Computed values

Q: What does r²SCAN-D4/SMD//B3LYP-D4 give for Si–H bond cleavage by H2O in the SiH(GeH$_{3}$)F–H cluster model of SiGe in aqueous solution (+3 explicit H2O, pure H2O, associative) (remark: this method missed its lab check)?
A: The Δ‡G at 25 °C (greatest increase from the reactants or any preceding local minimum) is 53.0 kJ mol⁻¹ and the log₁₀(k$_{TST}$/s⁻¹) per bond (pure H₂O, 25 °C) is 3.5.

Q: What does r²SCAN+rVV10 on r²SCAN geometries give for an extra Pb atom in porous organosilicate dielectric (SiCOH) with 2 CH3 : 3 Si (total cell charge 0, mean over cells of the lowest-energy site) (remark: not checked against measurements; the glass is a bond-switching model)?
A: The incorporation energy with respect to bulk Pb is 2.26 eV and the solution energy with a gas-phase Pb atom as reference is -0.84 eV.

Q: What does PBE0-D3(BJ)/SMD//B3LYP-D4 give for aqueous-phase Si–Br cleavage through HF attack on a Si(SiH$_{3}$)$_{3}$–Br cluster representing silicon after halogen etching (1 further explicit water, etchant at 1 mol/L, associative path) (remark: this method missed its lab check; the change with temperature is unreliable; rough, as its top isn't a saddle)?
A: The log10 of the Eyring rate constant per bond (s⁻¹) at 80 °C and 1 M etchant is -2.5.

Task: estimate the ωB97M-V/SMD//B3LYP-D4 result for Zr–O bond cleavage by HCl in the zirconium silicate cluster model Zr(OH)$_{3}$-OSi(OH)$_{3}$ in aqueous solution (extra explicit H2O: 3, etchant: 1 mol/L, preassociated, pathway: metal binds incoming ligand first) (remark: this method missed its lab check; includes the metal's uptake of water; the metal may hold too few waters; forms with a further bridge, which can be much lower, were left out).
Answer: complexation free energy at 25 °C (reactant complex minus separated reactants) -80.3 kJ mol⁻¹, ΔG‡(TS1) vs. separated reactants (Zr–Cl formation, 25 °C) -40.7 kJ mol⁻¹, Gibbs free energy at 25 °C of intermediate Int1 (after the metal binds a new ligand other than water, before bond cleavage) referenced to the infinitely separated reactants -76.5 kJ mol⁻¹, G(TS2) − G(separated reactants) for H transfer at 25 °C -35.5 kJ mol⁻¹, ΔG(IM2) relative to isolated reactants (bond unbroken, new metal-bound group other than H₂O, T = 25 °C) -37.2 kJ mol⁻¹ and relative Gibbs energy of the post-reaction complex (25 °C, separated reactants as zero) -51.3 kJ mol⁻¹

Q: What does r²SCAN+rVV10 give for the reaction Si-O + HCl → Si-Cl + H-O of one molecule with one Si-O bond in amorphous SiO$_{2}$ (OH/Si = 1/6, modeled as Si$_{36}$O$_{75}$H$_{6}$) (for one 1.61 Å Si–O bond chosen for its low-energy transition state, attacked Si coordinated by 4 O, leaving O by 2 Si, Si–O–Si angle 140°) (remark: the glass is a bond-switching model; the highest of 2 saddles; rough, as the saddle's unstable mode wasn't resolved; a higher saddle may lie on the way)?
A: The change in zero-point energy from the isolated gas molecule and empty glass to the transition state is 0.12 eV.

Task: estimate the r²SCAN ΔSCF on r²SCAN+rVV10 geometries result for a surface Ga atom (bonded to 3 Sb; 0.8 Å below the surface's top heavy atom; one of 6 alike) of bare GaSb(110) (remark: the substrate's Ga line converged slowly).
Answer: Ga 2p3/2 BE shift from the substrate line (initial-state part only) 0.15 eV

Task: estimate the ωB97M-V/SMD//B3LYP-D4 result for Si-O bond breaking by H$_{2}$PO$_{4}$⁻(aq) in SiO$_{2}$ modeled as a SiF$_{3}$-OSi(OH)$_{3}$ cluster (associative pathway, 3 additional explicit waters, etchant concentration 1 mol/L) (remark: this method missed its lab check; in ωB97M-V/SMD it lies below a neighboring minimum, so is no barrier from that side).
Answer: free energy of the H-transfer transition state TS3 relative to the isolated reactants at 25 °C -13.0 kJ mol⁻¹

Q: What does r²SCAN+rVV10 give for the reaction Ru(PhEt)(Et-chd) → C16H21Ru* + H* (by C-H scission; Ru(PhEt)(Et-chd) = (1-ethyl-1,4-cyclohexadiene)(ethylbenzene)ruthenium) on Cu$_{2}$O(100) with a bridging OH density of 5.6 nm⁻², as a model of the native oxide on Cu (lateral cell area: 1.43 nm²)?
A: The H–O bond length of the newly formed bond in the product is 0.99 Å and the C–Cu bond length of the newly formed bond in the product is 1.89 Å.

Q: What does rev-vdW-DF2 give for BO adsorbed on Rh(111) (remark: this method missed its lab check)?
A: The formation energy referenced to gas-phase BH$_{3}$, H$_{2}$O and H$_{2}$ is -2.12 eV.

Q: What does RPBE//r²SCAN+rVV10 give for the removal of one surface atom as GaCl3(g) on rearranged form of bare β-Ga2O3(010), after adsorbing 5.1 HCl per nm² (1.37 nm² cell) (remark: not checked against measurements; a rebuilt layer, which a real surface needn't reach; an upper bound)?
A: The lowest removal energy found among the sites, with any ligands supplied by the surface is 1.51 eV.

Task: estimate the scalar-relativistic r²SCAN result for an isolated neutral Au–Hg atom pair (most stable electronic state found, plus sign indicates excess positive charge on the Hg side).
Answer: electric dipole moment at an internuclear distance of 0.45 Å -0.17 D, electric dipole moment at an internuclear distance of 0.5 Å 0.29 D, electric dipole moment at an internuclear distance of 0.6 Å 0.57 D, electric dipole moment at an internuclear distance of 0.7 Å 0.53 D, electric dipole moment at an internuclear distance of 0.8 Å 0.48 D and electric dipole moment at an internuclear distance of 0.9 Å 0.32 D

Task: estimate the HSE06 ΔSCF on r²SCAN+rVV10 geometries result for a surface N atom (bonded to 3 H and Al; donating 3 H bonds to N; level with the surface's top heavy atom; one of 3 alike) of AlN(0001) slab with a mixed top termination of 75% Al–NH$_{2}$ and 25% Al–NH$_{3}$ (remark: its lab check passed, but had no case like this; the slab has an unscreened polarization field; the slab's own field lowers the top's lines by roughly 0.55 eV against the substrate's).
Answer: N 1s relative binding energy (substrate line set to zero) 2.67 eV